{"compound": "Ga2B2P3Sb", "space_group": "R3m", "method": "GGA-PBEsol", "lowest q = 0 optical phonon frequency ν_opt (minus sign if imaginary) [1/cm]": 66.79, "Tr(κL)/3 at 300 K [W/m·K]": 30.71, "basal-plane (⊥ c) lattice thermal conductivity at T = 300 K [W/m·K]": 36.20, "directionally averaged lattice thermal conductivity at 300 K without isotope scattering [W/m·K]": 32.13}
{"compound": "MgPd5", "space_group": "Cmmm", "method": "EAM (force field)", "lowest q = 0 optical phonon frequency ν_opt (minus sign if imaginary) [1/cm]": 103.2}
{"compound": "Ru2CuAl", "space_group": "Pmmm", "method": "HSE", "lowest q = 0 optical phonon frequency ν_opt (minus sign if imaginary) [1/cm]": 153.5}
{"compound": "BSi2As", "space_group": "I-42d", "system": "+1% biaxial strain parallel to (100), zero out-of-plane strain", "method": "DFT-LDA", "lowest q = 0 optical phonon frequency ν_opt (minus sign if imaginary) [1/cm]": 150.0}
{"compound": "CaMgPd2O6", "space_group": "Amm2", "method": "HSE", "lowest q = 0 optical phonon frequency ν_opt (minus sign if imaginary) [1/cm]": 126.5}
{"compound": "Ti3Cu4", "space_group": "I4/mmm", "system": "-1% [001] uniaxial strain", "method": "MACE-MPA-0 (machine-learned potential)", "lowest q = 0 optical phonon frequency ν_opt (minus sign if imaginary) [1/cm]": 108.0}
{"compound": "NaCl-type SrO", "system": "biaxial ε∥ = -2.4%, (110) plane", "method": "r²SCAN", "lowest q = 0 optical phonon frequency ν_opt (minus sign if imaginary) [1/cm]": 214.4}
{"compound": "Na3Ag3Sb2", "space_group": "R-3m", "system": "+2% [0001] uniaxial strain", "method": "HSE", "lowest q = 0 optical phonon frequency ν_opt (minus sign if imaginary) [1/cm]": 39.51}
{"compound": "CdB2O4", "space_group": "Cccm", "method": "GGA-PBEsol", "lowest q = 0 optical phonon frequency ν_opt (minus sign if imaginary) [1/cm]": 43.15, "relative permittivity εr (electronic contribution, averaged over directions)": 3.534, "orientationally averaged refractive index in the long-wavelength limit": 1.880}
{"compound": "LaAuO", "space_group": "P4/nmm", "method": "DFT-LDA", "lowest q = 0 optical phonon frequency ν_opt (minus sign if imaginary) [1/cm]": 49.87}
{"compound": "Ti3SeO5", "space_group": "P31m", "method": "DFT-LDA", "lowest q = 0 optical phonon frequency ν_opt (minus sign if imaginary) [1/cm]": 61.37}
{"compound": "Zn2N", "space_group": "Pnnm", "method": "HSEsol", "lowest q = 0 optical phonon frequency ν_opt (minus sign if imaginary) [1/cm]": -48.84}
{"compound": "NiAgIn4", "space_group": "P4/mmm", "system": "at 3 GPa", "method": "PET-OMat-S (machine-learned potential)", "lowest q = 0 optical phonon frequency ν_opt (minus sign if imaginary) [1/cm]": 79.44}
{"compound": "BaPb3O4", "space_group": "I4mm", "system": "uniaxial [100] strain of +1.5%, laterally clamped", "method": "r²SCAN", "lowest q = 0 optical phonon frequency ν_opt (minus sign if imaginary) [1/cm]": 58.66, "relative permittivity εr (electronic contribution, averaged over directions)": 5.310, "orientationally averaged refractive index in the long-wavelength limit": 2.304}
{"compound": "CoC2N2S2", "space_group": "C2/m", "system": "at 1 GPa", "method": "rVV10", "remark": "doubtful", "lowest q = 0 optical phonon frequency ν_opt (minus sign if imaginary) [1/cm]": 70.90}
{"compound": "NbNi3", "space_group": "P63/mmc", "method": "GGA-PBEsol", "lowest q = 0 optical phonon frequency ν_opt (minus sign if imaginary) [1/cm]": 116.1, "phonon-limited in-plane resistivity ρab at 300 K [uOhm cm]": 22.97, "c-axis ρe-ph at 300 K [uOhm cm]": 31.75, "electron-phonon coupling strength λ": 0.276, "electronic mean free path at T = 300 K [nm]": 8.544}
{"compound": "LiYAuAl", "space_group": "F-43m", "method": "vdW-DF", "lowest q = 0 optical phonon frequency ν_opt (minus sign if imaginary) [1/cm]": 131.1}
{"compound": "LiSn2I5", "space_group": "C2", "method": "HSE", "lowest q = 0 optical phonon frequency ν_opt (minus sign if imaginary) [1/cm]": -42.82}
{"compound": "Cs2AsOF5", "space_group": "I4mm", "method": "r²SCAN", "lowest q = 0 optical phonon frequency ν_opt (minus sign if imaginary) [1/cm]": 59.94, "relative permittivity εr (electronic contribution, averaged over directions)": 2.102, "orientationally averaged refractive index in the long-wavelength limit": 1.450, "optical birefringence (extraordinary minus ordinary)": 0.006}
{"compound": "LiInTe2", "space_group": "P-3m1", "method": "r²SCAN", "lowest q = 0 optical phonon frequency ν_opt (minus sign if imaginary) [1/cm]": 82.10}
{"compound": "Cd3SnSe4", "space_group": "I-42m", "system": "+2% uniaxial strain along [100]", "method": "r²SCAN", "lowest q = 0 optical phonon frequency ν_opt (minus sign if imaginary) [1/cm]": 32.91}
{"compound": "Sc4S", "space_group": "R-3m", "system": "at 0.5 GPa", "method": "r²SCAN", "lowest q = 0 optical phonon frequency ν_opt (minus sign if imaginary) [1/cm]": 83.21}
{"compound": "InSbS4", "space_group": "P2/m", "system": "uniaxial [010] strain of -1.5%, laterally clamped", "method": "rVV10", "remark": "doubtful: it relaxed to a cell whose proportions differ from the given one's by over 8%", "lowest q = 0 optical phonon frequency ν_opt (minus sign if imaginary) [1/cm]": 64.50}
{"compound": "KAlSbH", "space_group": "R3m", "system": "+2% biaxial strain parallel to (0001), zero out-of-plane strain", "method": "r²SCAN", "lowest q = 0 optical phonon frequency ν_opt (minus sign if imaginary) [1/cm]": 79.25, "relative permittivity εr (electronic contribution, averaged over directions)": 6.158, "orientationally averaged refractive index in the long-wavelength limit": 2.482, "optical birefringence (extraordinary minus ordinary)": -0.676}